At the HSE06 hybrid DFT level, Mg2Zn2S3Se (Pm) (-0.8% uniaxial strain along [010]) shows a theoretical band gap of 3.36 eV.
According to r2SCAN meta-GGA, GaSiO₃ (P-31m, no. 162) (shear strain of +2.25% between the [0001] and [11-20] directions) has a static dielectric constant of 7.8.
At the r2SCAN meta-GGA level, TiWGe4 (F222) shows an electron-phonon coupling constant λ of 0.463 and an electrons' mean free path at 300 K of 4.486 nm.
At the HSE06 hybrid DFT level, the sodium gold telluride Na₃AuTe₂ (R-3c, no. 167) shows a mean electron effective mass of 0.33 electron masses.
At the HSE12 level, Mg2Pd3Sn (P-3m1) shows a density of states within about 0.2 eV of the Fermi level of 0.285 states/eV per atom.
At the WC level, InGaB₂P₄ (Amm2, no. 38) shows a density of states within about 0.2 eV of the Fermi level of 0.018 states/eV per atom.
According to r2SCAN meta-GGA, the magnesium zinc telluride Mg₂ZnTe₃ (P6₃/mcm, no. 193) has a volume of 27.7 Å³ per atom.
According to HISS, Ti3S3Se2Te (R3) (remark: doubtful) has a theoretical smallest direct gap of 0.696 eV.